We ran r²SCAN on N at the fcc Rh Σ5 (310)[001] symmetric tilt GB (A = 0.91 nm² per solute) (remark: not checked against measurements) and found that its segregation energy of the interstitial solute to the free surface, referenced to an interstitial site in bulk Rh, most favourable site on either fracture surface (negative favours segregation) is -2.47 eV.